Crystal  Space group  Case  Theory  Remark  Orientationally averaged effective hole mass (harmonic average) [m₀]
InAuS3  Cc  -0.75% isotropic strain within the (001) plane  GGA-PBEsol  doubtful  1.445